At the r2SCAN+rVV10 level, ThSi2 (P6/mmm) (partner: Al(111), face: (1 1 0)) shows a work of adhesion to Al(111) by r2SCAN+rVV10 of 1.52 J/m², a wetting ratio with Al(111) by r2SCAN+rVV10 of 0.69 and an energy of the interface with Al(111) by r2SCAN+rVV10 of 0.73 J/m². At the r2SCAN+rVV10 level, hafnium tin oxide (Hf3SnO8) (P2, No. 3) shows a work of adhesion to Al(111) by r2SCAN+rVV10 of 2.30 J/m² and a wetting ratio with Al(111) by r2SCAN+rVV10 of 1.05. According to r2SCAN+rVV10, L12 Zr3Al has a work of adhesion to Al(111) by r2SCAN+rVV10 of 3.06 J/m², an energy of the interface with Al(111) by r2SCAN+rVV10 of 0.05 J/m² and a wetting ratio with Al(111) by r2SCAN+rVV10 of 1.394. At the r2SCAN+rVV10 level, yttrium aluminum oxide (Y4Al2O) (I4/mmm, No. 139) shows a work of adhesion to Al(111) by r2SCAN+rVV10 of 1.96 J/m², an energy of the interface with Al(111) by r2SCAN+rVV10 of 0.03 J/m² and a wetting ratio with Al(111) by r2SCAN+rVV10 of 0.895. According to r2SCAN+rVV10, Li2PtAl (F-43m) (partner: Al(111), face: (1 1 0)) has a work of adhesion to Al(111) by r2SCAN+rVV10 of 2.32 J/m², a wetting ratio with Al(111) by r2SCAN+rVV10 of 1.06 and an energy of the interface with Al(111) by r2SCAN+rVV10 of 0.04 J/m². At the r2SCAN+rVV10 level, Sc4In2O (I4/mmm) shows a work of adhesion to Al(111) by r2SCAN+rVV10 of 1.89 J/m², an energy of the interface with Al(111) by r2SCAN+rVV10 of 0.13 J/m² and a wetting ratio with Al(111) by r2SCAN+rVV10 of 0.862. At the r2SCAN+rVV10 level, lanthanum magnesium germanide (LaMg6Ge2) (C2/m, No. 12) (partner: Al(111)) shows a work of adhesion to Al(111) by r2SCAN+rVV10 of 1.56 J/m², a wetting ratio with Al(111) by r2SCAN+rVV10 of 0.712 and an energy of the interface with Al(111) by r2SCAN+rVV10 of 0.29 J/m².